{"compound": "SiGe:Sn (F-43m, [Sn] = 1.5×10²¹ cm⁻³, 6.25% of the Ge sublattice)", "system": "ordered alloy, periodic array of neutral dopants, at the undoped r2SCAN lattice, no spin-orbit coupling", "method": "LAK on r²SCAN geometries", "remark": "not checked against measurements", "energy of the L valley above the CBM (undoped) [eV]": 0.450, "dopant-induced change in the L-valley offset from the conduction band edge [eV]": 0.051}
{"compound": "Zr2InC MAX phase", "space_group": "P63/mmc", "method": "r²SCAN + Boltzmann transport with electron-phonon scattering", "remark": "this method missed its lab check on Hall coefficients for a constant mean free path; so anisotropic that a polycrystal's value can lie far from the mean", "low-field Hall coefficient R_0 for H ∥ a at T = 295 K [×10⁻¹⁰ m³/C]": -0.075, "low-field ordinary Hall coefficient R_H at 295 K for B ∥ c [×10⁻¹⁰ m³/C]": 2.87, "295 K ordinary Hall coeff. (low field, avg. over directions, − for electrons, + for holes) [×10⁻¹⁰ m³/C]": 0.905, "lattice-scattering-limited Hall mobility at 295 K based on averages over directions [cm2/V·s]": 6.0}
{"compound": "gas-phase reaction In(OMe)3 + NH3 → In(NH2)(OMe)2 + MeOH", "method": "ωB97M-V//PBE0-D3(BJ)", "remark": "not checked against measurements; the saddle lies below the separated products; the reactants first form a complex; the barrier from the reactants' complex may be much higher", "single-step enthalpy barrier at 298 K from separated reactants [kJ mol⁻¹]": -43.4, "G_TS − ΣG(separated reactants) at 298 K and 1 bar, one step [kJ mol⁻¹]": 1, "G_TS − ΣG(separated reactants) at 500 K and 1 bar, one step [kJ mol⁻¹]": 31, "G_TS − ΣG(separated reactants) at 700 K and 1 bar, one step [kJ mol⁻¹]": 61}
{"compound": "gaseous Pd(PF3)2⁻", "system": "doublet, anion of: bis(trifluorophosphine)palladium", "method": "ωB97X-D3(BJ)", "Hirshfeld partial charge on palladium [e]": 0.01, "Hirshfeld charge on each trifluorophosphine ligand [e]": -0.51, "integrated spin density on the Pd atom (Hirshfeld partitioning)": 0.29, "Hirshfeld spin population on each trifluorophosphine ligand": 0.35}
{"compound": "aluminium", "space_group": "Fm-3m", "system": "Cu-H pair (Cu on Al's site and interstitial H), 108-site supercell, 3.27 Å apart, sharing 2 host neighbours, H beside 4 Al", "method": "DFT (r2SCAN)", "closest H-Al contact [Å]": 1.84}
{"compound": "H interstitial in amorphous In-Zn-O (In:Zn = 1:5)", "system": "150-atom sample no. 3", "method": "DFT (r2SCAN)", "remark": "a learned potential made the glass; not checked against measurements; the RPA puts such levels lower in energy; the trap may ionise in a larger cell", "CTL (+1/-1) depth from the CBM, most stable site at each charge [eV]": -0.68}
{"compound": "the gas-phase reaction Al(CH3CH(CH2)CH3)2(dmap) → Al(dmap) + CH3CH(CH3)CH2CH2CH(CH3)CH3", "system": "dmap: 1-dimethylamino-2-propoxide", "method": "r²SCAN+rVV10//PBE0-D3(BJ)", "remark": "not checked against measurements", "molar reaction enthalpy at 298 K [kJ mol⁻¹]": 158.0}
{"compound": "the reaction CH3NCH2CH* → CH3N* + CH2CH* on Ni/Si-terminated NiSi(111)", "method": "harmonic transition-state theory on optB88-vdW//rev-vdW-DF2", "remark": "the same calculation in rev-vdW-DF2 missed its lab check on barriers", "log10(k_f/s⁻¹) at 200 °C": -0.2, "log10(k_f/s⁻¹) at 300 °C": 2.2, "log10(k_f/s⁻¹) at 400 °C": 3.8, "lg(k_rev/s⁻¹) at 300 °C, site-normalised, unit coverages": -3.6}
{"compound": "Ga-doped m-ZrO2 (P21/c), 6.25 cat% Ga, with 1.56% compensating O vacancies", "system": "clamped to the polar phase's (111) plane at +3% biaxial strain, in its own lowest orientation, one quasi-random Zr30Ga2O63 cell", "method": "HSE06 on r²SCAN+rVV10 geometries", "remark": "not checked against measurements", "computed E_g (counting any defect levels) [eV]": 5.3}
{"compound": "the gas-phase dissociative electron attachment e⁻ + SiBrI3 → SiI3⁻ + Br", "method": "r²SCAN-D4//ωB97X-D3(BJ)", "remark": "not checked against measurements", "thermodynamic threshold energy at 0 K [eV]": 0.42}
{"compound": "Al segregated at the Σ5 (310)[001] symmetric tilt grain boundary in fcc Ir", "system": "one solute atom per 0.94 nm²", "method": "RPBE", "remark": "only its sign in r2SCAN was checked against measurements", "Rice-Wang embrittlement energy per solute atom, signed negative for embrittlers and positive for cohesion enhancers, solute not redistributed after cleavage [eV]": 0.16}
{"compound": "reactant complex of the gas-phase ligand exchange Al(CH3CH(CH3)O)(CH3)2 + Zn(C2H5)2 → Al(CH3CH(CH3)O)(C2H5)(CH3) + Zn(C2H5)(CH3)", "system": "singlet", "method": "r²SCAN-D4//ωB97X-D3(BJ)", "remark": "not checked against measurements", "ΔH(298 K) relative to separated reactants [kJ mol⁻¹]": -90.4}
{"compound": "Cl2 on the clean rutile TiO2(110) surface", "system": "coverage 0.87 per nm², intact", "method": "r²SCAN+rVV10", "shortest interfacial Cl-Ti bond, adsorbate Cl to substrate Ti [Å]": 2.97, "largest Δr(Cl–Cl) upon adsorption [Å]": 0.000}
{"compound": "bare (111) facet of bixbyite-structured Y2O3", "system": "reaction Y* + TiCl4(g) → [1 Ti in Y's place, with 1 Cl adsorbed]* + YCl3(g) at a top Y atom (originally bonded to 5 O), 1.94 nm² cell", "method": "RPBE//r²SCAN+rVV10", "remark": "not checked against measurements", "reaction energy of the conversion [eV]": -1.40}
{"compound": "a-C:H (36 at.% H, C96H54)", "system": "one triplet O2 molecule, at one cell's lowest site, centred 2.33 Å from the nearest atom of the undisturbed glass, closest contact O to H 2.41 Å", "method": "r²SCAN+rVV10", "remark": "not checked against measurements; the glass is a bond-switching model; the search can miss sites where the gas takes an electron or reacts", "insertion energy (from the gas phase, negative when bound) [eV]": -0.28, "zero-point energy (ZPE) contribution to the energy of solution [eV]": 0.03}
{"compound": "amorphous Al2O3 film on amorphous InGaZnO4", "system": "O atom (bonded to 2 Ga at 1.88 to 1.98 Å and 1 Zn at 1.97 Å; 2.9 Å from the defect's centre; 2.6 Å into the amorphous InGaZnO4 from the interface) at a Ga vacancy with added 2 H (charge -1; 2.0 Å into the amorphous InGaZnO4 from the interface) in a stack", "method": "PBEsol ΔSCF on HSE06 geometries", "remark": "atoms' shifts narrowly missed their lab check; one small model of the interface; includes a wider rearrangement of the stack; a lower structure may be missing", "E_B(O 1s, with defect) − E_B(O 1s, same atom without defect) [eV]": -0.38, "initial-state part of the defect-induced O 1s BE shift (same atom, with vs. without the defect) [eV]": -0.46, "final-state contribution to the O 1s core-level shift relative to the same atom without the defect [eV]": 0.08}
{"compound": "loss of one H atom from adsorbed CHCOH to the Ru(10-15) surface, leaving CCOH* and H*", "method": "optB88-vdW//rev-vdW-DF2", "remark": "the same calculation in rev-vdW-DF2 missed its lab check", "E_a from the adsorbed reactant [eV]": 0.21, "apparent activation energy relative to the gas-phase reactant [eV]": -3.44}
{"compound": "TiB2", "space_group": "P6/mmm", "system": "Cu on Ti's site, rich limits set by the pure elements or spontaneous vacancies, ignoring other compounds", "method": "RPBE on r²SCAN geometries", "remark": "not checked against measurements; may not be converged with the cell's size", "heat of solution of bulk copper at the Ti-rich limit [eV]": 4.86, "heat of solution of bulk copper at the B-rich limit [eV]": 1.76}
{"compound": "2×1-reconstructed Si0.5Ge0.5(100) surface, one H per dimer atom", "system": "etch step (*Si)2(*SiH)GeH + HF(g) → (*Si)(*SiH)GeHF + *SiH (HF breaking the Ge-Si back bond), at a site where one Ge atom starts bonded to H at 1.54, Si at 2.40, Si at 2.41, Si at 2.44 Å, 1.22 nm² cell", "method": "r²SCAN+rVV10", "remark": "one random arrangement of the alloy", "r(Ge–F) for the newly formed bond, product [Å]": 1.76, "r(Si–H) for the newly formed bond, product [Å]": 1.48}
{"compound": "amorphous phase of In-Ga-Zn-O with 4:2:3 cation stoichiometry", "system": "Ga atom (bonded to 4 O; 2.77 Å from the defect) at an O vacancy holding two H (charge +2; as one H on metal and a hydroxyl; the missing O was bonded to 3 In; nearest metals In at 2.0 Å, In at 2.2 Å, In at 2.2 Å, Ga at 3.0 Å and Zn at 3.1 Å)", "method": "DFT (r2SCAN)", "remark": "such values missed their lab check; a learned potential made the glass", "⁷¹Ga quadrupole coupling C_Q (eQV_zz/h) [MHz]": 12.7, "electric field gradient asymmetry parameter": 0.69}
{"compound": "amorphous In-Ga-Zn oxide (In:Ga:Zn = 2:3:1)", "system": "O atom (neighbours Ga at 1.87 Å (which has 4 O), Ga at 1.88 Å (4 O), Zn at 2.03 Å (4 O); 2.4 Å from the defect) at interstitial H (charge 0; as H on metal; nearest metals Zn at 1.8 Å, Ga at 2.2 Å, In at 2.5 Å, Ga at 3.2 Å and Ga at 3.4 Å)", "method": "LAK on r²SCAN geometries", "remark": "a learned potential made the glass; the structure isn't a minimum in HSE06; this form is never the stable one in HSE06", "atomic s spin population ρ_s in the PAW sphere [electrons]": 0.003, "p-projected spin density integrated over the atomic PAW sphere [electrons]": 0.045}
{"compound": "polar orthorhombic (Pca21) Hf0.5Zr0.5O2", "system": "stress-free, one quasi-random Hf16Zr16O64 cell, lowest unconstrained path found for polarization reversal in 32 formula units", "method": "HSE06 on r²SCAN+rVV10 geometries", "computed E_g (at the transition state) [eV]": 5.7}
{"compound": "gaseous Ni(PMe3)", "system": "name: (trimethylphosphine)nickel", "method": "ωB97M-V//ωB97X-D3(BJ)", "remark": "a ground state's spin is unsure", "contribution of nickel 3d atomic orbitals to the molecular orbital that loses an electron on vertical ionization [%]": 98, "r_rms (ionized orbital, vertical ionization) [Å]": 0.8}
{"compound": "non-crystalline In-Ga oxide of metal composition In:Ga = 2:1", "system": "Ga atom (bonded to 5 O; 3.77 Å from the defect) at interstitial H (charge -1; as H on metal; nearest metals Ga at 1.8 Å, In at 1.8 Å, In at 2.9 Å, Ga at 3.0 Å and Ga at 3.3 Å)", "method": "LAK on r²SCAN geometries", "remark": "such values missed their lab check; a learned potential made the glass; usually not the lowest form at this charge", "⁷¹Ga quadrupole coupling C_Q (eQV_zz/h) [MHz]": -23.7}
{"compound": "monoclinic (P21/c) HfO2 with Si on 3.12% of the cation sites", "system": "stress-free, one quasi-random Hf31SiO64 cell", "method": "r²SCAN+rVV10", "Si effective coordination number": 4.9, "average bond length of Si [Å]": 1.793, "Hf effective coordination number": 6.6, "average bond length of Hf [Å]": 2.120, "O effective coordination number": 3.3, "average bond length of O [Å]": 2.104}
{"compound": "gallium monoarsenide", "space_group": "F-43m", "system": "Zn on Ga's site at the Ga core of the 30° Shockley partial, Burgers vector 1/6⟨112⟩, line along ⟨110⟩, glide plane (111), core structure: glide set, with its core atoms paired along the line, one defect per 16.0 Å of line", "method": "HSE06 on r²SCAN geometries", "remark": "not checked against measurements; includes the potential of a charged line, which depends on the cell", "charge transition level ε(+1/-1) at the dislocation core, relative to the bulk VBM [eV]": 0.82}
{"compound": "a-Al2O3 with F coverage of 7.2 nm⁻²", "system": "F atom (bonded to B, and to Al of the surface; one of 2 alike) of intact adsorbed BF3, coverage 0.90 per nm²", "method": "r²SCAN+rVV10", "remark": "one small patch, and a learned potential made the glass; the surface is metastable, as it has a lower form; a bond of the surface opens", "fluorine–boron bond length [Å]": 1.45, "F–Al bond length to the surface [Å]": 1.96, "Δz above the uppermost heavy atom of the adsorbate-free surface [Å]": -1.5}
{"compound": "bare Mo(110) surface", "system": "reaction nPrCOOH → C4H7O* + O* + H* (in which further bonds part too; nPrCOOH = butanoic acid), 1.12 nm² cell, gas at 10 Pa", "method": "transition-state theory on rev-vdW-DF2//r²SCAN+rVV10", "remark": "this method missed its lab check on sticking probabilities; other bonds change too", "log10 of the site-normalized net reaction rate in s⁻¹ at 150 °C, with competing channels neglected": 4.4, "log10 of the site-normalized net reaction rate in s⁻¹ at 250 °C, with competing channels neglected": 4.4, "log10 of the site-normalized net reaction rate in s⁻¹ at 350 °C, with competing channels neglected": 4.4, "log10 of the site-normalized net reaction rate in s⁻¹ at 450 °C, with competing channels neglected": 4.3}
{"compound": "pseudomorphic V on Al(111)", "system": "2 monolayers", "method": "r²SCAN+rVV10", "E_vac − E_F [eV]": 3.93, "shortest interfacial bond length to substrate Al [Å]": 2.70, "abs(m_s) per atom in the topmost layer, Hirshfeld partitioning [μ_B]": 1.82, "d-band center of the topmost atomic layer (E_F = 0) [eV]": 0.74}
{"compound": "solution equilibrium [In(H2O)6]^3+ + C3H6NO3^- <=> [In(C3H6NO3)(H2O)4]^2+ + 2 H2O with water as the solvent", "system": "ligand, in any protonation state: L-serinate", "method": "ωB97M-V/SMD//B3LYP-D4 with no outer waters", "remark": "this method missed its lab check; the method's mean absolute error on like measurements is 8.1 log units", "log10 of the stability constant at 25 °C": 19.0, "Δ_rG⦵(25 °C) [kJ mol⁻¹]": -108.4}
{"compound": "otherwise hydrogen-covered (000-1) face of 4H-SiC with bilayer steps", "system": "reaction N2(g) → N2* (addition to dangling bonds; one N atom bonds to each site) at an atom of a step's edge and the lower terrace's nearest (bare Si and bare C), 2.62 nm² cell", "method": "transition-state theory on rev-vdW-DF2//r²SCAN+rVV10", "remark": "r2SCAN+rVV10 missed its lab check on barriers; a barrierless path may exist", "log10 of the gas-surface reaction rate in s⁻¹ per free site at a reactant gas pressure of 1 Torr and 1100 °C": 4.6, "log10 of the gas-surface reaction rate in s⁻¹ per free site at a reactant gas pressure of 1 Torr and 1350 °C": 4.6, "log10 of the gas-surface reaction rate in s⁻¹ per free site at a reactant gas pressure of 1 Torr and 1600 °C": 4.7}
{"compound": "α-cristobalite SiO2(101) slab bearing 4.9 single silanols (≡Si-OH) per square nanometer of surface", "system": "band of the O-H stretch of hydrogen-bonded OH bonded to Si (2 modes per cell) at the reacting site before the step Hf-O-H* + SiCl4 → Hf-O-SiCl3* + HCl (earlier: HfCl4 binds at O-H and loses Cl as HCl, then H2O replaces the grafted group's Cl with OH, releasing HCl (three times)), 1.6 nm² cell", "method": "r²SCAN+rVV10", "remark": "such values missed their lab check in r2SCAN+rVV10", "lowest harmonic frequency in the band [cm^-1]": 3331, "maximum harmonic wavenumber among the band's modes [cm^-1]": 3359, "harmonic vibrational frequency for an electric field normal to the surface [cm^-1]": 3355, "harmonic IR band position for light polarized parallel to the surface [cm^-1]": 3336}